{"formula": "C₁₄H₁₄O₂", "sg": "#2", "xc": "r²SCAN+rVV10", "effective electron mass at 2° to the a direction [m_0]": 1.7, "effective electron mass at 3° to the b* axis [m_0]": 2.9, "effective electron mass at 6° to the ab-plane normal [m_0]": 26}
{"formula": "Sc-Fe-Co compound Sc₂Fe₂Co₁₅", "sg": "#166", "xc": "r2SCAN", "net magnetization [μ_B/atom]": 1.6}
{"formula": "lanthanum gallium germanide LaGa₂Ge₂", "sg": "#164", "xc": "r2SCAN", "bulk modulus [GPa]": 68}
{"formula": "La-Ni-Cu compound La₃Ni₄Cu₂", "sg": "#12", "xc": "r2SCAN", "volume per atom [Å³ per atom]": 20}
{"formula": "Pd-Au-In compound PdAu₄In₂", "sg": "#65", "xc": "r2SCAN", "resistivity–mean free path product along the worst axis [×10⁻¹⁶ Ω m²]": 14.3}
{"formula": "Ba-Ir-Ga compound BaIrGa₆", "sg": "#123", "xc": "r2SCAN", "bulk modulus [GPa]": 79}
{"formula": "Ni-Bi compound NiBi₄", "sg": "#125", "xc": "r²SCAN+rVV10", "theoretical energy band gap [eV]": 0.0}
{"formula": "beryllium cadmium tin arsenide BeCdSn₂As₄", "sg": "#82", "xc": "GW (G0W0 from r²SCAN)", "theoretical lowest direct bandgap [eV]": 0.85, "Z(VBM)": 0.75, "Z(CBM)": 0.76, "theoretical band gap with SOC [eV]": 0.75, "theoretical smallest same-k valence-to-conduction gap with SOC [eV]": 0.75}
{"formula": "C₁₈H₁₅FO", "sg": "#7", "xc": "r²SCAN+rVV10", "principal component of the electric field gradient at the oxygen site [×10²¹ V/m²]": -19.3, "EFG asymmetry parameter η at the O site": 0.90, "absolute value of eQV_zz/h at the oxygen nucleus [MHz]": 12.0, "highest-frequency O NQR line [MHz]": 3.22, "principal component of the electric field gradient at the fluorine site [×10²¹ V/m²]": 28.2, "EFG asymmetry parameter η at the F site": 0.02}
{"formula": "Fe-Pd-Pt compound FePd₅Pt₆", "sg": "#71", "xc": "r2SCAN", "Bader partial charge averaged over Fe sites [e]": 1.02, "Bader partial charge averaged over Pd sites [e]": 0.09, "Bader partial charge averaged over Pt sites [e]": -0.24}
{"formula": "barium magnesium tin arsenide BaMgSnAs₂", "sg": "#36", "xc": "HSE06", "theoretical energy band gap [eV]": 1.2}
{"formula": "ferrous oxide", "sg": "#12", "xc": "r²SCAN+U shifted to the HSE06 gap", "theoretical onset–gap separation (E_onset − E_gap) [eV]": 1.04, "direct optical absorption onset E_onset at 10 μm⁻¹ [eV]": 4.30, "absorption coefficient at 589 nm from direct transitions [per μm]": 0.00, "ideal solar conversion efficiency of a 0.5 micron thick PV cell without phonon-assisted absorption [%]": 1.9}
{"formula": "titanium chromium phosphide TiCr₂P₃", "sg": "#6", "xc": "r2SCAN", "Fermi-level DOS projected onto Ti 3d orbitals (per eV per Ti atom)": 0.93, "Fermi-level DOS projected onto Cr 3d orbitals (per eV per Cr atom)": 0.68, "Fermi-level DOS projected onto P 3p orbitals (per eV per P atom)": 0.15}
{"formula": "Zn-Al compound ZnAl₅", "sg": "#8", "xc": "r2SCAN", "NN Zn–Al separation [Å]": 2.78, "NN Al–Al separation [Å]": 2.79}
{"formula": "La-Fe-Ga compound LaFeGa₆", "sg": "#123", "xc": "r2SCAN", "stiffness coefficient c11 [GPa]": 130, "stiffness coefficient c12 [GPa]": 48.4, "stiffness coefficient c13 [GPa]": 65.5, "stiffness coefficient c33 [GPa]": 136, "stiffness coefficient c44 [GPa]": 24.4, "stiffness coefficient c66 [GPa]": 29.7}
{"formula": "potassium sodium chromium bromide K₂NaCrBr₆", "sg": "#14", "xc": "r²SCAN+U+rVV10", "spin splitting between the valence band edges [eV]": 0.00, "E_CBM(opposite spin) − E_CBM [eV]": 1.56}
{"formula": "Ac₂IF₅", "sg": "#71", "xc": "r2SCAN", "average QTAIM atomic volume of Ac [Å^3]": 21.6, "average QTAIM atomic volume of I [Å^3]": 47.7, "average QTAIM atomic volume of F [Å^3]": 15.4}
{"formula": "barium copper oxide Ba₄Cu₂O₇", "sg": "#14", "xc": "r²SCAN shifted to the HSE06 gap", "zero-frequency electronic refractive index": 2.40, "electronic dielectric constant": 5.74, "refractive index at 589 nm": 2.92, "optical birefringence (λ → ∞)": 0.061, "Δn at 589 nm": 0.124, "direct optical absorption onset E_onset at 1 μm⁻¹ [eV]": 2.19}
{"formula": "CrSeS", "sg": "P21/m", "xc": "r²SCAN+rVV10", "resistivity–mean free path product along the worst axis [×10⁻¹⁶ Ω m²]": 27.5, "spin polarization of the current [%]": 26}
{"formula": "rubidium phosphide", "sg": "#194", "xc": "r²SCAN+rVV10 shifted to the HSE06 gap", "zero-frequency electronic refractive index": 2.56, "electronic dielectric constant": 6.55, "refractive index at 589 nm": 2.12, "optical birefringence (λ → ∞)": 0.188, "Δn at 589 nm": 1.135, "direct optical absorption onset E_onset at 1 μm⁻¹ [eV]": 0.73}
{"formula": "strontium iron nitride Sr₂FeN₂", "sg": "#12", "xc": "r2SCAN", "electron DOS effective mass [m_0]": 2.4, "effective DOS N_c (T = 300 K) [cm^-3]": 9.3e+19, "energy offset of the next same-spin conduction band [eV]": 0.04, "hole mass [m_0]": 2.4, "m_h* (DOS) [m_0]": 3.1, "300 K effective density of valence-band states N_V [cm^-3]": 1.4e+20}
{"formula": "Y2MgRh4As3", "sg": "P-4m2", "xc": "r2SCAN", "n(Y 4d) per atom summed over filled states": 2.0, "DOS-weighted average of E − E_F over occupied Y 4d states [eV]": -2.80, "n(Rh 4d) per atom summed over filled states": 8.4, "DOS-weighted average of E − E_F over occupied Rh 4d states [eV]": -2.84, "n(As 4s) per atom summed over filled states": 1.5, "DOS-weighted average of E − E_F over occupied As 4s states [eV]": -12.20}
{"formula": "Ca-Pd-Zn compound Ca₃Pd₂Zn₉", "sg": "#71", "xc": "r2SCAN", "resistivity–mean free path product along the worst axis [×10⁻¹⁶ Ω m²]": 20.9}
{"formula": "rubidium potassium plutonium oxide Rb₂KPuO₅", "sg": "#71", "xc": "r2SCAN", "electron DOS effective mass [m_0]": 13, "effective DOS N_c (T = 300 K) [cm^-3]": 1.2e+21, "energy offset of the next same-spin conduction band [eV]": 0.00, "hole mass [m_0]": 4.7, "m_h* (DOS) [m_0]": 6.7, "300 K effective density of valence-band states N_V [cm^-3]": 4.3e+20}